MS2 predicts that cubic PtCd₂ [Fm3̄m] has a density of states within about 0.2 eV of the Fermi energy of 0.309 states/eV per atom and a Fermi velocity averaged over the Fermi surface of 10.51 10⁵ m/s.
SCAN predicts that Y [Fm-3m] (at 6 GPa) has a density of states within about 0.2 eV of the Fermi energy of 1.319 states/eV per atom and a H − H_hcp of 23.04 meV/atom.